DFT results

Calculations on ordered Ba$_{0.8}$Sr$_{0.2}$ [I4/m, No. 87] with PBE yield an E$_f$ of -0.01 eV atom⁻¹.
Calculations on Ge1 I2 La1 Y1 [R3m, No. 160] with revPBE (remark: doubtful: it includes the strain energy of another functional's geometry) yield an E$_f$ of -1.25 eV atom⁻¹.
Calculations on Cr1 N4 Ti3 [Pm$\bar{3}$m, No. 221] with PBE (remark: doubtful: it includes the strain energy of another functional's geometry) yield an E$_f$ of -1.62 eV atom⁻¹.
With PET-OMat-S (machine-learned potential), we obtain for Zr2Fe [I4/mcm] an E$_f$ of -0.14 eV atom⁻¹.
Calculations on ordered Ga$_{0.8}$Al$_{0.2}$As [Cm, No. 8] with LDA yield an E$_f$ of -0.34 eV atom⁻¹.
Calculations on C1 Ca1 F1 K1 O3 [P$\bar{6}$m2, No. 187] with SevenNet-l3i5 (machine-learned potential) yield an E$_f$ of -2.47 eV atom⁻¹.
Calculations on HfSnS2Se2 [Pm] with LAK (remark: doubtful: it includes the strain energy of another functional's geometry) yield an E$_f$ of -0.97 eV atom⁻¹.
With rev-vdW-DF2, we obtain for N3 Nb1 Ti1 Zr1 [Imm2, No. 44] (remark: doubtful: it includes the strain energy of another functional's geometry) an E$_f$ of -1.70 eV atom⁻¹.